Simulation summary

Co-doped antipolar orthorhombic Pbca Hf$_{0.5}$Zr$_{0.5}$O$_2$ with 6.25% Co on the cation sites and 3.12% charge-compensating O vacancies on the O sites (stress-free, one quasi-random Hf15Zr15Co2O62 cell) was studied in r2SCAN (remark: not checked against measurements), where its shortest edge of the pseudocubic cell equals 5.017 Å, its middle edge of the pseudocubic cell equals 5.098 Å and its longest edge of the pseudocubic cell equals 5.237 Å.